DFT results

compound & system & method & remark & result \\
\hline
rutile TiO2 & (111) film strained 25% of the way to the lattice of MoO2, space group C2/c, the ideal rutile cell's axes a ≤ b, single domain at 0 K and fixed strain & DFT (LDA) & the same calculation in r2SCAN+rVV10 missed its lab check; undoped rutile TiO2 comes out much too soft & permittivity between fields of ±1 MV/cm (normal to the film) 223; polarization induced by 1 MV/cm (normal to the film) 19.63 μC/cm²; energy density stored at 1 MV/cm (normal to the film) 9.35 J/cm³ \\
rutile TiO$_{2}$ with 1 Ti replaced by Hf in a supercell of 8 formula units & (101) film clamped to the lattice of RuO2, space group P-1, the ideal rutile cell's axes, single domain at 0 K and fixed strain & DFT (LDA) & the same calculation in r2SCAN+rVV10 missed its lab check; for one orientation of the dopants; undoped rutile TiO2 comes out much too soft & permittivity between fields of ±1 MV/cm (normal to the film) 216; polarization induced by 1 MV/cm (normal to the film) 19.04 μC/cm²; energy density stored at 1 MV/cm (normal to the film) 7.26 J/cm³ \\
Sn-doped CaTiO$_{3}$ perovskite (4 Sn replacing Ti per 8 f.u.) & one quasi-random cell, stress-free, space group P1, pseudocubic axes a ≤ b ≤ c, single domain at 0 K and fixed strain & r2SCAN+rVV10 with PBEsol's Born charges and ε∞ & this method missed its lab check; the field probably drives it into or near another form; the cell is polar, so this may be a frozen ferroelectric's response; r2SCAN+rVV10 overestimates undoped CaTiO3's permittivity & permittivity between fields of ±1 MV/cm (along a) 65.8; polarization induced by 1 MV/cm (along a, in the stiffer sense) 3.77 μC/cm²; energy density stored at 1 MV/cm (along a, in the stiffer sense) 1.75 J/cm³; polarization induced by 1 MV/cm (along a, in the softer sense) 7.70 μC/cm²; energy density stored at 1 MV/cm (along a, in the softer sense) 3.78 J/cm³ \\
rutile TiO$_{2}$/SnO$_{2}$ (110) superlattice & 2 and 1 cation planes in turn, stress-free, space group P2/m, the ideal rutile cell's axes a ≤ b, single domain at 0 K and fixed strain & DFT (PBEsol) & the same calculation in r2SCAN+rVV10 missed its lab check; the rutile cell can't hold a distortion that may lower it; undoped rutile TiO2 comes out much too soft & permittivity between fields of ±1 MV/cm (normal to the layers) 36.2; polarization induced by 1 MV/cm (normal to the layers) 3.12 μC/cm²; energy density stored at 1 MV/cm (normal to the layers) 1.56 J/cm³ \\
perovskite SrTiO3 with 1 Ge for Ti in 4 formula units & stress-free, space group P4/m, pseudocubic axes a ≤ b ≤ c, single domain at 0 K and fixed strain & DFT (LDA) & the same calculation in r2SCAN+rVV10 missed its lab check; omits the quantum motion that keeps real SrTiO3 non-polar & permittivity between fields of ±1 MV/cm (along b) 97.9; polarization induced by 1 MV/cm (along b) 8.58 μC/cm²; energy density stored at 1 MV/cm (along b) 3.87 J/cm³ \\
anatase TiO2 & (101) film at +0.5% biaxial strain, space group C2/m, the ideal anatase cell's axes, single domain at 0 K and fixed strain & DFT (LDA) & the same calculation in r2SCAN+rVV10 missed its lab check & permittivity between fields of ±1 MV/cm (normal to the film) 47.3; polarization induced by 1 MV/cm (normal to the film) 4.10 μC/cm²; energy density stored at 1 MV/cm (normal to the film) 2.05 J/cm³ \\
anatase-phase TiO$_{2}$ in which zirconium replaces 6 of the titanium atoms in 8 formula units & one quasi-random cell, stress-free, space group P-1, the ideal anatase cell's axes a ≤ b, single domain at 0 K and fixed strain & DFT (PBEsol) & the same calculation in r2SCAN+rVV10 missed its lab check & permittivity between fields of ±1 MV/cm (along b) 27.8; polarization induced by 1 MV/cm (along b) 2.37 μC/cm²; energy density stored at 1 MV/cm (along b) 1.18 J/cm³ \\
rutile TiO$_{2}$ with 7 Ti replaced by Ge in a supercell of 8 formula units & one quasi-random cell, stress-free, space group Immm, the ideal rutile cell's axes a ≤ b, single domain at 0 K and fixed strain & DFT (LDA) & the same calculation in r2SCAN+rVV10 missed its lab check; undoped rutile TiO2 comes out much too soft & permittivity between fields of ±1 MV/cm (along b) 19.9; polarization induced by 1 MV/cm (along b) 1.67 μC/cm²; energy density stored at 1 MV/cm (along b) 0.83 J/cm³ \\
Al-doped rutile TiO$_{2}$ with 2 Al replacing Ti and 1 O vacancy per 16 formula units & lowest arrangement found, (101) film clamped to the lattice of SnO2, space group P1, the ideal rutile cell's axes, single domain at 0 K and fixed strain & r2SCAN+rVV10 with PBEsol's Born charges and ε∞ & this method missed its lab check; the rutile cell can't hold a distortion that may lower it; for one orientation of the dopants; undoped rutile TiO2 comes out much too soft & permittivity between fields of ±1 MV/cm (normal to the film) 83.9; polarization induced by 1 MV/cm (normal to the film, in the stiffer sense) 6.96 μC/cm²; energy density stored at 1 MV/cm (normal to the film, in the stiffer sense) 3.44 J/cm³ \\
perovskite SrTiO$_{3}$ with 1 Sr substituting for Ti and 1 O vacancy per 8 formula units & lowest arrangement found, stress-free, space group P1, pseudocubic axes a ≤ b ≤ c, single domain at 0 K and fixed strain & DFT (PBEsol) & the same calculation in r2SCAN+rVV10 missed its lab check; the field probably drives it into or near another form; the cell is polar, so this may be a frozen ferroelectric's response; omits the quantum motion that keeps real SrTiO3 non-polar & permittivity between fields of ±1 MV/cm (along b) 98.9; polarization induced by 1 MV/cm (along b, in the stiffer sense) 3.90 μC/cm²; energy density stored at 1 MV/cm (along b, in the stiffer sense) 1.86 J/cm³; polarization induced by 1 MV/cm (along b, in the softer sense) 13.44 μC/cm²; energy density stored at 1 MV/cm (along b, in the softer sense) 10.07 J/cm³ \\
rutile TiO2 with 2 Al for Ti and 1 O vacancy in 8 formula units & lowest arrangement found, (100) film at -1% biaxial strain, space group P1, the ideal rutile cell's axes, single domain at 0 K and fixed strain & DFT (PBEsol) & the same calculation in r2SCAN+rVV10 missed its lab check; undoped rutile TiO2 comes out much too soft & permittivity between fields of ±1 MV/cm (normal to the film) 29.9; polarization induced by 1 MV/cm (normal to the film, in the stiffer sense) 2.49 μC/cm²; energy density stored at 1 MV/cm (normal to the film, in the stiffer sense) 1.23 J/cm³ \\
MgO:Be (rock salt, 1 Be_Mg in 16 f.u.) & (001) film at -1% biaxial strain, space group Cm, pseudocubic axes a ≤ b, single domain at 0 K and fixed strain & r2SCAN+rVV10 with PBEsol's Born charges and ε∞ & not checked against measurements; r2SCAN+rVV10 misses the rise in permittivity seen in real (Be,Mg)O films & permittivity between fields of ±1 MV/cm (normal to the film) 10.7; polarization induced by 1 MV/cm (normal to the film, in the stiffer sense) 0.85 μC/cm²; energy density stored at 1 MV/cm (normal to the film, in the stiffer sense) 0.43 J/cm³ \\
perovskite CaTiO$_{3}$ supercell of 8 formula units with 1 O replaced by N and another 1 by F & lowest arrangement found, stress-free, space group P1, pseudocubic axes a ≤ b ≤ c, single domain at 0 K and fixed strain & r2SCAN+rVV10 with PBEsol's Born charges and ε∞ & this method missed its lab check; functionals disagree on how polar it is; the cell is polar, so this may be a frozen ferroelectric's response; r2SCAN+rVV10 overestimates undoped CaTiO3's permittivity & permittivity between fields of ±1 MV/cm (along b) 128; polarization induced by 1 MV/cm (along b, in the stiffer sense) 11.21 μC/cm²; energy density stored at 1 MV/cm (along b, in the stiffer sense) 5.09 J/cm³; polarization induced by 1 MV/cm (along b, in the softer sense) 11.25 μC/cm²; energy density stored at 1 MV/cm (along b, in the softer sense) 4.98 J/cm³ \\
RP-type layered perovskite Ca$_{4}$Sn$_{3}$O$_{10}$ & stress-free, space group P21/c, the ideal Ruddlesden-Popper cell's axes a ≤ b, single domain at 0 K and fixed strain & DFT (LDA) & not checked against measurements; the Ruddlesden-Popper cell can't hold tilts that may lower it & permittivity between fields of ±1 MV/cm (along c) 15.7; polarization induced by 1 MV/cm (along c) 1.30 μC/cm²; energy density stored at 1 MV/cm (along c) 0.65 J/cm³ \\
rutile TiO2 with 2 In for Ti and 2 Cl for O in 8 formula units & lowest arrangement found, stress-free, space group Imma, the ideal rutile cell's axes a ≤ b, single domain at 0 K and fixed strain & DFT (LDA) & the same calculation in r2SCAN+rVV10 missed its lab check; undoped rutile TiO2 comes out much too soft & permittivity between fields of ±1 MV/cm (along b) 91.8; polarization induced by 1 MV/cm (along b) 8.04 μC/cm²; energy density stored at 1 MV/cm (along b) 3.73 J/cm³ \\
perovskite SrHfO3 with 2 Y for Sr and 1 Sr vacancy in 8 formula units & lowest arrangement found, stress-free, space group Pm, pseudocubic axes a ≤ b ≤ c, single domain at 0 K and fixed strain & DFT (LDA) & not checked against measurements & permittivity between fields of ±1 MV/cm (along a) 26.0; polarization induced by 1 MV/cm (along a, in the stiffer sense) 2.19 μC/cm²; energy density stored at 1 MV/cm (along a, in the stiffer sense) 1.09 J/cm³; polarization induced by 1 MV/cm (along a, in the softer sense) 2.22 μC/cm²; energy density stored at 1 MV/cm (along a, in the softer sense) 1.12 J/cm³ \\
TiO$_{2}$ (rutile) & (111) film clamped to the lattice of RhO2, space group C2/m, the ideal rutile cell's axes a ≤ b, single domain at 0 K and fixed strain & DFT (PBEsol) & the same calculation in r2SCAN+rVV10 missed its lab check; its symmetry isn't settled; undoped rutile TiO2 comes out much too soft & permittivity between fields of ±1 MV/cm (normal to the film) 397; polarization induced by 1 MV/cm (normal to the film) 35.05 μC/cm²; energy density stored at 1 MV/cm (normal to the film) 16.18 J/cm³ \\
anatase TiO2 with 1 Al for Ti and 1 V for Ti in 8 formula units & lowest arrangement found, stress-free, space group P-42m, the ideal anatase cell's axes a ≤ b, single domain at 0 K and fixed strain & DFT (LDA) & the same calculation in r2SCAN+rVV10 missed its lab check; functionals disagree on whether it's polar & permittivity between fields of ±1 MV/cm (along b) 65.7; polarization induced by 1 MV/cm (along b) 5.73 μC/cm²; energy density stored at 1 MV/cm (along b) 2.74 J/cm³ \\
Dy-doped rutile TiO$_{2}$ with 2 Dy replacing Ti and 1 O vacancy per 8 formula units & lowest arrangement found, stress-free, space group Imm2, the ideal rutile cell's axes a ≤ b, single domain at 0 K and fixed strain & DFT (LDA) & the same calculation in r2SCAN+rVV10 missed its lab check; undoped rutile TiO2 comes out much too soft & permittivity between fields of ±1 MV/cm (along c) 40.3; polarization induced by 1 MV/cm (along c) 3.48 μC/cm²; energy density stored at 1 MV/cm (along c) 1.72 J/cm³ \\
perovskite SrTiO$_{3}$ supercell of 4 formula units with 1 Sr replaced by La and another 1 by Na & lowest arrangement found, stress-free, space group P1, pseudocubic axes a ≤ b ≤ c, single domain at 0 K and fixed strain & DFT (PBEsol) & the same calculation in r2SCAN+rVV10 missed its lab check; functionals disagree on how polar it is; the soft mode is very sensitive to the pseudopotentials; seems to include a switch that may be irreversible; the cell is polar, so this may be a frozen ferroelectric's response; omits the quantum motion that keeps real SrTiO3 non-polar & permittivity between fields of ±1 MV/cm (along b) 223; polarization induced by 1 MV/cm (along b, in the stiffer sense) 16.47 μC/cm²; energy density stored at 1 MV/cm (along b, in the stiffer sense) 5.49 J/cm³; polarization induced by 1 MV/cm (along b, in the softer sense) 22.91 μC/cm²; energy density stored at 1 MV/cm (along b, in the softer sense) 5.99 J/cm³ \\
perovskite SrTiO3 with 3 Ba for Sr in 4 formula units & lowest arrangement found, (001) film at +2% biaxial strain, space group Pmm2, pseudocubic axes a ≤ b, single domain at 0 K and fixed strain & r2SCAN+rVV10 with PBEsol's Born charges and ε∞ & this method missed its lab check; for one orientation of the dopants; the cell is polar, so this may be a frozen ferroelectric's response; omits the quantum motion that keeps real SrTiO3 non-polar & permittivity between fields of ±1 MV/cm (normal to the film) 103; polarization induced by 1 MV/cm (normal to the film) 9.06 μC/cm²; energy density stored at 1 MV/cm (normal to the film) 4.21 J/cm³ \\
anatase TiO$_{2}$:Ga,Sb (2 Ga and 2 Sb at Ti sites, 8-formula-unit cell) & lowest arrangement found, stress-free, space group P2, the ideal anatase cell's axes a ≤ b, single domain at 0 K and fixed strain & DFT (PBEsol) & the same calculation in r2SCAN+rVV10 missed its lab check & permittivity between fields of ±1 MV/cm (along b) 21.8; polarization induced by 1 MV/cm (along b, in the stiffer sense) 1.84 μC/cm²; energy density stored at 1 MV/cm (along b, in the stiffer sense) 0.92 J/cm³; polarization induced by 1 MV/cm (along b, in the softer sense) 1.84 μC/cm²; energy density stored at 1 MV/cm (along b, in the softer sense) 0.93 J/cm³ \\
rutile-phase TiO$_{2}$ containing 1 Al and 1 Ta in place of Ti atoms per 8 formula units & lowest arrangement found, (110) film clamped to the lattice of SnO2, space group Cm, the ideal rutile cell's axes a ≤ b, single domain at 0 K and fixed strain & r2SCAN+rVV10 with PBEsol's Born charges and ε∞ & this method missed its lab check; functionals give different space groups; for one orientation of the dopants; the cell is polar, so this may be a frozen ferroelectric's response; undoped rutile TiO2 comes out much too soft & permittivity between fields of ±1 MV/cm (normal to the film) 75.0; polarization induced by 1 MV/cm (normal to the film) 6.55 μC/cm²; energy density stored at 1 MV/cm (normal to the film) 3.25 J/cm³ \\
N-substituted TiO$_{2}$ (rutile phase, 2 N replacing O, 1 O vacancy, 16 f.u. cell) & lowest arrangement found, stress-free, space group Cm, the ideal rutile cell's axes a ≤ b, single domain at 0 K and fixed strain & DFT (LDA) & the same calculation in r2SCAN+rVV10 missed its lab check; the cell is polar, so this may be a frozen ferroelectric's response; undoped rutile TiO2 comes out much too soft & permittivity between fields of ±1 MV/cm (along c) 238; polarization induced by 1 MV/cm (along c, in the stiffer sense) 16.99 μC/cm²; energy density stored at 1 MV/cm (along c, in the stiffer sense) 7.06 J/cm³; polarization induced by 1 MV/cm (along c, in the softer sense) 25.03 μC/cm²; energy density stored at 1 MV/cm (along c, in the softer sense) 9.98 J/cm³ \\
rutile TiO2 with 1 Hf for Ti in 8 formula units & (001) film at +2% biaxial strain, space group C2, the ideal rutile cell's axes a ≤ b, single domain at 0 K and fixed strain & r2SCAN+rVV10 with PBEsol's Born charges and ε∞ & this method missed its lab check; functionals disagree on how polar it is; the cell is polar, so this may be a frozen ferroelectric's response; undoped rutile TiO2 comes out much too soft & permittivity between fields of ±1 MV/cm (normal to the film) 181; polarization induced by 1 MV/cm (normal to the film) 15.94 μC/cm²; energy density stored at 1 MV/cm (normal to the film) 7.74 J/cm³ \\
perovskite CaTiO$_{3}$ with 2 Nb substituting for Ti and 1 Ca vacancy per 8 formula units & lowest arrangement found, stress-free, space group P1, pseudocubic axes a ≤ b ≤ c, single domain at 0 K and fixed strain & DFT (PBEsol) & the same calculation in r2SCAN+rVV10 missed its lab check; the cell is polar, so this may be a frozen ferroelectric's response; r2SCAN+rVV10 overestimates undoped CaTiO3's permittivity & permittivity between fields of ±1 MV/cm (along a) 130; polarization induced by 1 MV/cm (along a, in the stiffer sense) 11.33 μC/cm²; energy density stored at 1 MV/cm (along a, in the stiffer sense) 5.24 J/cm³; polarization induced by 1 MV/cm (along a, in the softer sense) 11.53 μC/cm²; energy density stored at 1 MV/cm (along a, in the softer sense) 5.68 J/cm³ \\
perovskite SrHfO$_{3}$ with 1 Sr substituting for Hf and 1 O vacancy per 8 formula units & lowest arrangement found, stress-free, space group P1, pseudocubic axes a ≤ b ≤ c, single domain at 0 K and fixed strain & r2SCAN+rVV10 with PBEsol's Born charges and ε∞ & not checked against measurements & permittivity between fields of ±1 MV/cm (along b) 28.5; polarization induced by 1 MV/cm (along b, in the stiffer sense) 2.42 μC/cm²; energy density stored at 1 MV/cm (along b, in the stiffer sense) 1.21 J/cm³; polarization induced by 1 MV/cm (along b, in the softer sense) 2.45 μC/cm²; energy density stored at 1 MV/cm (along b, in the softer sense) 1.22 J/cm³ \\
defective anatase TiO$_{2}$ (8 f.u. cell, 2 O → N, 1 O vacancy) & lowest arrangement found, stress-free, space group C2/m, the ideal anatase cell's axes a ≤ b, single domain at 0 K and fixed strain & DFT (PBEsol) & the same calculation in r2SCAN+rVV10 missed its lab check & permittivity between fields of ±1 MV/cm (along b) 77.0; polarization induced by 1 MV/cm (along b) 6.73 μC/cm²; energy density stored at 1 MV/cm (along b) 3.21 J/cm³ \\
Al-doped rutile TiO$_{2}$ with 2 Al replacing Ti and 1 O vacancy per 16 formula units & lowest arrangement found, (001) film at +2% biaxial strain, space group Cm, the ideal rutile cell's axes a ≤ b, single domain at 0 K and fixed strain & DFT (LDA) & the same calculation in r2SCAN+rVV10 missed its lab check; the rutile cell can't hold a distortion that may lower it; seems to include a switch that may be irreversible; the cell is polar, so this may be a frozen ferroelectric's response; undoped rutile TiO2 comes out much too soft & permittivity between fields of ±1 MV/cm (normal to the film) 248; polarization induced by 1 MV/cm (normal to the film, in the stiffer sense) 14.93 μC/cm²; energy density stored at 1 MV/cm (normal to the film, in the stiffer sense) 5.57 J/cm³ \\
Ca-doped BaTiO$_{3}$ perovskite (5 Ca replacing Ba per 8 f.u.) & one quasi-random cell, stress-free, space group Pmm2, pseudocubic axes a ≤ b ≤ c, single domain at 0 K and fixed strain & r2SCAN+rVV10 with PBEsol's Born charges and ε∞ & this method missed its lab check; the perovskite cell's tilts and polarity may come from its cation order; the cell is polar, so this may be a frozen ferroelectric's response & permittivity between fields of ±1 MV/cm (along a) 127; polarization induced by 1 MV/cm (along a) 11.16 μC/cm²; energy density stored at 1 MV/cm (along a) 5.03 J/cm³ \\
MgO:Sr (rock salt, 8 Sr_Mg in 16 f.u.) & one quasi-random cell, stress-free, space group P1, pseudocubic axes a ≤ b ≤ c, single domain at 0 K and fixed strain & r2SCAN+rVV10 with PBEsol's Born charges and ε∞ & not checked against measurements; r2SCAN+rVV10 misses the rise in permittivity seen in real (Be,Mg)O films & permittivity between fields of ±1 MV/cm (along b) 14.8; polarization induced by 1 MV/cm (along b, in the stiffer sense) 1.20 μC/cm²; energy density stored at 1 MV/cm (along b, in the stiffer sense) 0.60 J/cm³; polarization induced by 1 MV/cm (along b, in the softer sense) 1.24 μC/cm²; energy density stored at 1 MV/cm (along b, in the softer sense) 0.62 J/cm³ \\
perovskite SrTiO$_{3}$ with 1 Ca substituting for Ti and 1 O vacancy per 8 formula units & lowest arrangement found, stress-free, space group P1, pseudocubic axes a ≤ b ≤ c, single domain at 0 K and fixed strain & DFT (PBEsol) & the same calculation in r2SCAN+rVV10 missed its lab check; seems to include a switch that may be irreversible; the cell is polar, so this may be a frozen ferroelectric's response; omits the quantum motion that keeps real SrTiO3 non-polar & permittivity between fields of ±1 MV/cm (along b) 215; polarization induced by 1 MV/cm (along b, in the stiffer sense) 7.35 μC/cm²; energy density stored at 1 MV/cm (along b, in the stiffer sense) 3.19 J/cm³; polarization induced by 1 MV/cm (along b, in the softer sense) 30.56 μC/cm²; energy density stored at 1 MV/cm (along b, in the softer sense) 6.24 J/cm³ \\